DFT results

r²SCAN+rVV10 predicts that monoclinic Rb$_3$KU$_2$Te$_6$ (C2/m, monoclinic) has a hole mass (along b) of 0.60 m_e and a hole mass (at 3° from c) of 26 m_e.